Formula & Case & Functional & Remark & Result \\
\hline
hydroxylated α-cristobalite SiO2(101) (single silanols, 4.9 OH/nm²) & reaction O-H* + InCl3 → O-InCl2* + HCl (first ligand exchange), 1.63 nm² cell & r2SCAN+rVV10 & - & highest occupied orbital energy E_HOMO of the reacted slab (vacuum level at zero, any gaseous product desorbed) -8.12 eV; vacuum-aligned lowest empty level of the slab after reaction and purge of any gaseous product -3.01 eV; Δμ⊥ per cell after the step vs. the surface before it (positive outward, any gas product removed) -0.30 e Å \\
initially clean Si(100)-p(2×2) with buckled dimers after adsorption of 8.5 Cl atoms per nm² & 1.18 nm² cell & HSE06//r2SCAN+rVV10 & a rebuilt layer, which a real surface needn't reach; r2SCAN+rVV10 missed its lab check on level shifts & highest occupied state of the slab relative to the vacuum level -6.55 eV; lowest unoccupied state of the slab, referenced to the vacuum level -5.06 eV \\